First-principles data

compound  space group  method  result
LaMgIrSi2  I-4m2  r²SCAN  E_form -0.77 eV per atom
Ga3Se4  P-43m  r2SCAN+rVV10  interband part of Im ε(ω) at a photon energy of 0.5 eV 13; interband part of Im ε(ω) at a photon energy of 0.75 eV 4.9; interband part of Im ε(ω) at a photon energy of 1 eV 0.45; interband part of Im ε(ω) at a photon energy of 1.25 eV 0.86; interband part of Im ε(ω) at a photon energy of 1.5 eV 2.1; interband part of Im ε(ω) at a photon energy of 2 eV 0.21
C8H20N2O10  P2_1/c  r2SCAN+rVV10  electric field gradient Vzz at N 3.00 ×10²¹ V/m²; N quadrupolar asymmetry parameter ηQ 0.09; N quadrupolar coupling magnitude 1.48 MHz; frequency of the uppermost N NQR line 1.14 MHz
AuCdSb  F-43m  r²SCAN  interband part of Im ε(ω) at a photon energy of 3 eV 18; interband part of Im ε(ω) at a photon energy of 5 eV 5.8
SrScInCl6  P-31c  r2SCAN+rVV10  density of states effective mass for electrons 4.9 mₑ; effective density of states in the conduction band at room temperature 2.7e+20 cm⁻³; energy distance from the lowest conduction band to the next 0.03 eV; hole effective mass 0.95 mₑ; DOS effective mass m*_DOS (holes) 0.90 mₑ; effective density of states at the valence band edge at room temperature 2.1e+19 cm⁻³
NbZn2In  P4/mmm  r²SCAN  mean atomic volume 16.7 Å3/atom
Ni5Pt4Cu  C2/m  r²SCAN  shear modulus G 87.4 GPa; modulus of elasticity 231 GPa; transverse contraction ratio 0.32; density ρ 14.8 g/cm^3; bulk modulus of elasticity 220 GPa; universal elastic anisotropy index 0.75
LaAgO  P4/nmm  r²SCAN  elastic stiffness C11 111 GPa; elastic stiffness C12 43.1 GPa; elastic stiffness C13 44.4 GPa; elastic stiffness C33 84.5 GPa; elastic stiffness C44 11.5 GPa; elastic stiffness C66 47.8 GPa